Simulation summary

We ran DFT (r2SCAN) on Ta at the fcc Cu Σ13 (431)[-111] symmetric tilt boundary (replacing Cu at the most open boundary site, coverage of one solute atom per 0.98 nm²) (remark: this method missed its lab check) and found that its segregation energy from a substitutional site in bulk Cu (negative if bound) is -0.81 eV.